Calculated properties

According to HSE06, a vacant Ge site near the interface between a SiO₂ layer and the underlying Si₀.₅Ge₀.₅(001) held at the in-plane lattice constant of Si (d_int = 2.1 Å in Si₀.₅Ge₀.₅ (interface #1), 1NN shell: 2 Ge, 2 Si) (remark: one site in one model; shallow levels aren't counted; the defect moves or rebonds away from this site; includes a wider rearrangement of the stack; the carrier is trapped on other atoms nearby; its rebonding leaves an atom further out short of a bond) has an equilibrium charge state with E_F = E_VBM of Si₀.₅Ge₀.₅ of 0.00 e and a thermodynamically stable charge state at E_F = E_CBM in Si₀.₅Ge₀.₅ of -2 e.